When the CeNiZn (10-10) surface in P-62m, #189 (t_film = 17.8 Å) is calculated with GGA-PBEsol, the average nearest-neighbour interatomic distance is 2.620 angstrom, the z_max − z_min of the slab's atomic positions is 16.56 angstrom and the minimum interatomic distance is 2.477 angstrom. We ran LDA on Hf4TiVN4 in Cm, #8 and found that its theoretical band gap is 0.00 eV. We ran optPBE-vdW on the MnAlSi (110) surface in I4mm, #107 (t_film = 8.5 Å) and found that its E_vac − EF is 4.54 eV. We ran r²SCAN on the YAgAl4Ge2 (11-20) surface in R-3m, #166 (t_film = 10.5 Å) and found that its D(E) averaged from about 0.2 eV below to about 0.2 eV above EF is 0.354 states/eV per atom. We ran HSE on the Tl3SeF (010) surface in P21/m, #11 (t_film = 8.5 Å) and found that its ionization energy is 4.68 eV. When the point defect Ni_Se (site 2 of 3) in ZrSe3 in P21/m, #11 (site fraction 1/24) is calculated with HSE (remark: doubtful: it includes the strain energy of another functional's geometry), the energy of substitution is 0.87 eV. We ran r2SCAN+SOC on the (110) surface of LiTl in Pm-3m (12.1 Å film) (remark: doubtful) and found that its γ_surf is 0.47 J/m². We ran N12 on a neutral N vacancy in Ti2BN in Cmcm (32-atom cell, from the pure elements) (remark: doubtful: it includes the strain energy of another functional's geometry) and found that its formation energy is 3.16 eV. When the point defect Vac_Ti× (site 1 of 2) in TiNbC in R3m, #160 (vs. pure elements, 24 atoms/cell) is calculated with mBEEF (remark: doubtful: it includes the strain energy of another functional's geometry), the formation energy is 4.05 eV. When Au2Ag8In in C2/m, #12 is calculated with GGA-PBEsol (remark: without LO-TO splitting), the highest Γ-point phonon frequency is 157 cm⁻¹. When the Sc2Pt2Ga3Al (010) surface in Cm, #8 (t_film = 6.3 Å) is calculated with r2SCAN+SOC, the E_vac − EF is 4.38 eV. When W2Ru6SiGe3 in I4mm, #107 is calculated with r²SCAN, the atomic volume is 13.7 Å³ per atom. We ran GGA-PBEsol on the K2LiInAs2 (010) surface in Cmce, #64 (t_film = 7.8 Å) and found that its ionization energy is 2.01 eV. We ran GGA-PBEsol on InAl3P2As2 in Cm, #8 and found that its theoretical band gap is 1.39 eV. We ran r2SCAN+D3(BJ) on a sheet of InGa5Te3Se3 in Cm (2 layers) (remark: doubtful) and found that its ionization energy is 5.32 eV. When a free-standing 2D crystal of MgBi2F12 in P-1, #2 (2 layers thick) is calculated with rVV10, the theoretical minimum direct band gap is 2.185 eV. When the point defect Vac_As× (next to 2 Ga and 2 In) in In2Ga3PAs4 in Cm, #8 (calculated in a cell of 30 atoms) is calculated with M05, the theoretical maximum gap around the Fermi energy is 0.907 eV and the theoretical energy gap between occupied and unoccupied states is 0.000 eV. When the point defect N_O in La5Si3O in Fmmm, #69 (site fraction 1/4) is calculated with r²SCAN, the energy of substitution is 3.09 eV. We ran GGA-PBEsol on the ZrV2B2 (100) surface in I4/mmm, #139 (t_film = 6.8 Å) and found that its D(E) averaged from about 0.2 eV below to about 0.2 eV above EF is 0.840 states/eV per atom. We ran r²SCAN on Y2GaSnGe in P21/m, #11 and found that its D(E) averaged from about 0.4 eV below to about 0.4 eV above EF is 0.471 states/eV per atom. We ran PET-MAD-S 1.6 (machine-learned potential) on ZrIr2In in I4/mmm, #139 and found that its heat of formation is -0.72 eV/atom. When the RhNi3Al4 (110) surface in P4/mmm, #123 (t_film = 8.2 Å) is calculated with HSE, the theoretical band gap is 0.00 eV. When Fe substituting for Cr in CrCo2Ga in Fm-3m (1 in 8) is calculated with r²SCAN, the D(E) averaged from about 0.4 eV below to about 0.4 eV above EF is 0.821 states/eV per atom, the spin polarisation in the vicinity of the Fermi level is 43.66 %, the net spin magnetisation per cell is 27.13 μB and the maximum spin magnetic moment on a single atom is 2.964 μB. We ran r²SCAN on Ti4C3Sb in C2/m and found that its lattice constant a is 5.457 angstrom, its b is 3.156 angstrom, its unit-cell edge length c is 11.87 angstrom, its calculated density is 5.744 g/cm^3, its average nearest-neighbour interatomic distance is 2.221 angstrom and its average distance from Sb to its 6 nearest neighbors is 2.956 angstrom.